Simulation summary

| crystal | space group | system | functional | calculated minimum direct energy gap [eV] |
|---|---|---|---|---|
| ScGaN₂ | C2/m, no. 12 | in the unit cell of ScInN₂ | hybrid DFT (HSE06) | 1.915 |